Crystal & System & Theory & Remark & Core-level Zr 3d5/2 binding energy (from the vacuum level of the adsorbate-free surface, calibrated to one measured line) [eV] \\
\hline
clean ($\bar{1}$11) face of ZrO$_2$ in the monoclinic phase & surface Zr atom (bonded to 6 O, and to F of the adsorbate; 0.8 Å below the adsorbate-free surface's top heavy atom; one of 2 alike) beside reacted CF2 (split into CF (on O and Zr) and F (on Zr)), adsorbed at a surface density of 0.75 × 10¹⁴ per cm² & r2SCAN ΔSCF on r2SCAN+rVV10 geometries & its lab check passed, but had no case like this; its calibration, in a metal, may not carry over; other products may be lower; less sure for a transition metal in a compound & 186.73 \\